| Formula | Symmetry | Case | Method | Remark | Result |
|---|---|---|---|---|---|
| amorphous In-Zn oxide (In:Zn = 1:3) | - | Zn atom (bonded to 4 O at 1.94 to 2.05 Å), defect-free, quenched sample 4 | r2SCAN with semicore states | such values missed their lab check; a learned potential made the glass | ⁶⁷Zn quadrupole coupling constant (C_Q) 22.3 MHz |
| diamond-cubic Ge | Fd-3m | interstitial Si, charge +2 | HSE06 | from a small supercell, whose images affect the defect strongly | distance between Si and its 4 nearest Ge neighbours 2.57 Å; Si–Ge stretching force constant for the 4 nearest Ge neighbors 3.4 eV/Å²; d(Si–Ge) for the 5th–10th nearest Ge atoms 2.90 Å; bond-stretching force constant k between Si and its 5th through 10th closest Ge atoms 1.6 eV/Å² |
| SiIOH/MoSi₂(101̄1) (hexagonal phase, Si termination) | - | - | optB88-vdW//rev-vdW-DF2 | the same calculation in rev-vdW-DF2 missed its lab check | energy of formation from H₂O(g), SiH₄(g), HI(g) and H₂(g) -2.63 eV |
| gas-phase reaction RuOF → RuF + O | - | - | CCSD(T)//PBE0-D3(BJ) | not checked against measurements; the program warned about an electronic state; a ground state's spin is unsure; spin-orbit coupling is treated only roughly | 298 K enthalpy of reaction 536.7 kJ/mol |
| InPd₂ | #62 | r2SCAN structure, axes b < a < c | r2SCAN | - | ballistic-limit conductance per cross-sectional area, current crossing the (111) plane 0.594 ×10¹⁵ S/m² |
| Al₃Ti | #139 | F interstitial defect, most stable site, F next to 2 Al and 1 Ti | r2SCAN | - | ħω_min of the three F normal modes (frozen host) 20 meV; intermediate ħω of the three localized F modes in a rigid host lattice 47 meV; highest vibrational mode energy ħω of F (host atoms fixed) 59 meV |
| ligand redistribution WCl₆(g) + SiH(CH₃)₃(g) → WHCl₅(g) + SiCl(CH₃)₃(g) | - | - | transition-state theory with Eckart tunneling on ωB97M-V//ωB97X-D3(BJ) | not checked against measurements; part of the path wasn't followed, so the barrier may be higher | log10 rate constant (cm3 molecule-1 s-1, 100 °C, high-P limit) -21.0; log10 rate constant (cm3 molecule-1 s-1, 200 °C, high-P limit) -19.6; log10 rate constant (cm3 molecule-1 s-1, 300 °C, high-P limit) -18.6; log10 rate constant (cm3 molecule-1 s-1, 400 °C, high-P limit) -18.0 |
| amorphous Al₂O₃ (7.2 F nm⁻²) | - | reaction Al* + 3 F* + SiI4(g) → Al vacancy + AlF2I(g) + SiFI3(g) at a top Al atom (originally bonded to 2 O and 2 F), 1.11 nm² cell | r2SCAN+rVV10 | this method missed its lab check on which materials etch; one patch of a glass that a learned potential made; the surface is metastable, as it has a lower form | total reaction energy per atom removed 3.07 eV |
| an isolated pair of neutral Ni and Te atoms | - | lowest electronic state found, positive if the Te end is positive | scalar-relativistic r2SCAN | - | dipole moment at a separation of 2.2 Å -3.07 D |
| Cl in bcc Mo (lattice diffusion) | - | - | PBEsol | the same calculation in r2SCAN missed its lab check | overall diffusion activation energy (migration plus any defect formation) 3.16 eV |
| BF3 adsorbed on Si(100)-(2×1), with one H on each dimer atom | - | coverage 0.85 per nm², intact | r2SCAN+rVV10 | not checked against measurements | adsorption energy (negative if bound) -0.22 eV |
| amorphous indium-gallium oxide (1:5 In:Ga) | - | Ga atom (neighbours O at 1.84, 1.88, 1.92 and 1.92 Å; nearest metal Ga at 2.99 Å; 1.81 Å from the defect) at an O vacancy (charge +1; the missing O was bonded to 3 Ga; nearest metals Ga at 1.8 Å, Ga at 1.8 Å, Ga at 2.1 Å, Ga at 3.6 Å and Ga at 3.7 Å) | LAK on r2SCAN geometries | a learned potential made the glass; this form is never the stable one in HSE06 | integrated s spin density within the atom's PAW sphere 0.006 electrons; p-electron spin moment of the atom within its PAW sphere 0.006 electrons; local d spin magnetization in the PAW sphere 0.007 electrons |
| Ga₂Li₃ | #166 | r2SCAN structure | HSE06 + Boltzmann transport with a constant relaxation time | the same calculation in r2SCAN missed its lab check on Hall coefficients for a constant mean free path | ordinary low-field Hall coefficient RH for B ∥ a at 295 K (negative for electrons) 1.52 ×10⁻¹⁰ m³/C; ordinary weak-field Hall coefficient at 295 K with the field along the c axis (negative for electron-like carriers) 5.62 ×10⁻¹⁰ m³/C; direction-averaged initial slope dρ_H/dB of the ordinary Hall resistivity at 295 K (negative if electron-like) 2.89 ×10⁻¹⁰ m³/C |
| amorphous 2:1:2 indium-gallium-zinc oxide | - | In atom (bonded to 5 O and 1 H; to 6 O without the defect; 2.18 Å from the defect) at an O vacancy holding one H (charge +1; as H on metal; the missing O was bonded to 1 In, 1 Ga and 1 Zn; nearest metals Ga at 1.8 Å, Zn at 1.9 Å, In at 2.2 Å, In at 3.5 Å and Ga at 3.5 Å) | r2SCAN | such values missed their lab check, which had only other elements; a learned potential made the glass | C_Q(¹¹⁵In) -237 MHz; quadrupolar asymmetry 0.27 |
| GaN(11̄00)–Si₃N₄ interface structure | - | N atom (bonded to 1 H at 1.02 Å and 2 Si at 1.69 to 1.71 Å; 5.0 Å into the amorphous Si3N4 from the interface) in a stack | r2SCAN ΔSCF on HSE06 geometries | atoms' shifts narrowly missed their lab check; one small model of the interface; includes this model's interface dipole | ΔEB(N 1s) referenced to the average line position inside the GaN 0.16 eV |
| m-Hf₀.₅Zr₀.₅O₂ (1̄11) slab in vacuum (P21/c, 5 cation layers) | - | Hf and Zr in alternate planes, with 1 × (O replaced by 2 Cl) on each face per 44 Å² cell | r2SCAN on r2SCAN+rVV10 geometries | not checked against measurements | γ_surf (mean of both faces, relative to the crystal and free HCl and H2O at 0 K) 0.48 J m-2; ΔE vs. bulk m-phase (P21/c) and free HCl and H₂O at 0 K 132.3 meV per cation; energy of the exchange reaction between the bare film and HCl, evolving H₂O, per O replaced by 2 Cl (negative if exothermic) -1.960 eV; magnitude of the vacuum-level step across the film 0.03 eV |
| amorphous indium-gallium oxide (1:1 In:Ga) | - | O atom (neighbours Ga at 1.82 Å (which has 4 O), Ga at 1.90 Å (4 O), In at 2.25 Å (5 O), In at 2.56 Å (7 O); 2.57 Å from the defect) at an O vacancy (charge +2; the missing O was bonded to 2 In and 1 Ga; nearest metals Ga at 2.5 Å, In at 2.5 Å, In at 2.6 Å, Ga at 2.7 Å and In at 3.4 Å) | r2SCAN | not checked against measurements; a learned potential made the glass; without the cell's charged background, about 0.2 eV higher per unit of positive charge; with the core hole its sign may differ | initial-state O 1s binding energy relative to the average for oxygen in the defect-free film 0.82 eV; defect-induced initial-state shift in the O 1s binding energy of the same atom 0.65 eV |
| Cu self-diffusion along the coincidence interface of Cu(111) with Mo(110) | - | matched at 10:8 surface cells, rotated by 5.3°, Mo strained by 0.3% and -1.7% | PBEsol | the same calculation in r2SCAN missed its lab check; an idealized interface | vacancy migration barrier along [1̄01] (Cu vacancy) 0.57 eV; vacancy migration barrier along [12̄1] (Cu vacancy) 0.77 eV; Cu self-interstitial migration energy along [1̄01] 0.51 eV; Cu self-interstitial migration energy along [12̄1] 0.59 eV |
| antiparallel bilayer of boron phosphide on MoS2 sliding from AbA Ba to AbA Cb stacking | - | sites lettered from the bottom, anions in capitals, strained to a common lattice | r2SCAN+rVV10 | not checked against measurements | sliding barrier (out of AbA Cb stacking) 25.64 meV per unit cell; sliding barrier per area (out of AbA Cb stacking) 2.918 meV/Å²; sliding barrier (out of AbA Ba stacking) 0.26 meV per unit cell; peak interlayer shear stress (out of AbA Cb stacking) 534 MPa |
| interstitial H atom in the vicinity of the a-HfO₂/a-SiO₂ interface | - | 2.1 Å into the amorphous SiO2 from interface 1, bonded to 1 O at charge +1, bonded to 1 Hf + 1 Si at charge -1, Fermi level at the VBM of amorphous HfO2, against H2 molecules | HISS | one site in one model; not checked against measurements | E_f (q = +1) -3.88 eV |
| AlH2(CH2CHCH2) adsorbed on Al/Co-terminated CoAl(110) | - | - | rev-vdW-DF2 | some starts fell apart, so it may be short-lived | d_min(Al–Co), adsorbate Al to surface Co 2.34 Å; minimum Al-Al bond length between adsorbate and surface 2.76 Å; d_min(H–Co), adsorbate H to surface Co 1.53 Å; maximum Al–C bond distance in the adsorbate 2.54 Å; longest C–C bond in the adsorbed species 1.49 Å; Al-H bond length of the adsorbed species 1.99 Å |
| gas-phase dissociative electron attachment e⁻ + BCl2(OPh) → BCl2 + OPh⁻ | - | - | r2SCAN-D4//ωB97X-D3(BJ) | not checked against measurements | Eth (thermochemical, 0 K) 2.42 eV |
| β-Ga₂O₃ | #12 | C interstitial defect, in its lowest form at each charge | r2SCAN | not checked against measurements | V_rel (q = 0) 13.3 Å3; dE_f/dε for biaxial strain in the (001) plane, tension positive, q = 0 -187 meV/%; ∂E_form/∂ε for [100] uniaxial loading with free lateral relaxation, tensile strain positive, charge 0 -28 meV/% |
| dissociative attachment process e + SbCl₂I → Cl⁻ + SbClI in the gas phase | - | - | r2SCAN-D4//ωB97X-D3(BJ) | not checked against measurements | Eth (thermochemical, 0 K) -0.28 eV |
| P21/c monoclinic phase of Hf₀.₅Zr₀.₅O₂ with Si dopants occupying 6.25% of cation sites | - | clamped to the polar phase's (111) plane at +1% biaxial strain, in its own lowest orientation, one quasi-random Hf15Zr15Si2O64 cell | r2SCAN+rVV10 | the monoclinic phase is strongly distorted | mean atomic charge of Si from Bader analysis 3.30 e; mean atomic charge of Hf from Bader analysis 2.73 e; mean atomic charge of Zr from Bader analysis 2.69 e; mean atomic charge of O from Bader analysis -1.38 e |
| β-Si₃N₄(0001) covered with NH₂ (6.0 nm⁻²) and NH (6.0 nm⁻²) | - | band of the rock of NH2 bonded to Si (the lower in wavenumber of 2 such; 2 modes per cell) at the reacting site after the step N-H* + MoF6 → N-MoF5* + HF, 1.5 nm² cell | r2SCAN+rVV10 | not checked against measurements; the product may have lower forms; less sure, as it couples to atoms that were held | IR intensity per cell with the field normal to the surface 0.8 km/mol |
| c-BN | - | H-for-N substitution | HSE06 | - | zero-phonon line (ZPL) for hole capture at q = +1 3.13 eV; relaxation energy for hole capture in charge state +1 0.96 eV; average phonon energy for hole capture in charge state +1 169 meV; Huang–Rhys factor S (lower bound, hole capture, q = +1) 5.7; classical barrier ΔEb for non-radiative hole capture in the +1 charge state 1.21 eV; luminescence peak if a centre of charge +1 captures a hole radiatively 2.16 eV |
| bare (111)-oriented rhodium surface | - | Cl atom (in Cl4Nb; bonded to Nb) of reacted NbCl5 (split into Cl4Nb (on Rh) and Cl (on Rh)), coverage 1.01 per nm² | PBEsol ΔSCF on r2SCAN+rVV10 geometries | its lab check passed, but had no case like this; other products may be lower | binding energy of the Cl 2p3/2 photoemission line (zero at the Fermi level, calibrated using one measured line) 198.06 eV |
| 4H-SiC | P63mc | F on C's site next to Ti on Si's site, 4H polytype, charge +3, C1 symmetry, atom: the defect's F, with 3 Si and 1 Ti as neighbours | PBEsol at r2SCAN's lattice | - | ωE (stiffest axis, all other atoms clamped) 382 1/cm |
| clean surface of InGaZnO₄ in the amorphous phase | - | surface Zn atom (bonded to 3 O, and to F of the adsorbate; 1.5 Å below the adsorbate-free surface's top heavy atom) beside reacted HF (split into F (on In and Zn) and H (on O)), coverage 0.86 per nm² | HSE06 ΔSCF on r2SCAN+rVV10 geometries | its lab check passed, but had no case like this; one small patch, and a learned potential made the glass; its calibration, in a metal, may not carry over; other products may be lower | Zn 2p3/2 BE (vs. E_vac of the adsorbate-free surface, one-point calibration to experiment) 1028.11 eV |
| Pt(001)/w-AlN(0001)/Pt(001) capacitor in short circuit | - | 8 cation planes thick, fcc Pt strained to fit the film, abrupt single-domain model, planes counted from the interface that the polarization points away from | r2SCAN+rVV10 | not checked against measurements | mean QTAIM charge of the cations in cation plane 1 2.40 e; mean QTAIM charge of the cations in cation plane 2 2.40 e; mean QTAIM charge of the cations in cation plane 3 2.40 e; mean QTAIM charge of the cations in cation plane 4 2.40 e; mean QTAIM charge of the cations in cation plane 5 2.40 e; mean QTAIM charge of the cations in cation plane 6 2.40 e |
| O vacancy in amorphous In–Ga–O with a cation ratio In:Ga of 1:2 | - | 180-atom sample no. 3 | DD-PBE0 | a learned potential made the glass; not checked against measurements | E_CBM − ε(+2/0), each charge state in its own ground-state site 0.27 eV |